Computed values

## CaMgTi₄O₈ [No. 38]
DFT (PBEsol) results
v_L (polycrystal): 8.432 km/s
polycrystalline shear wave velocity: 4.492 km/s
Debye temperature from elastic constants: 691.9 K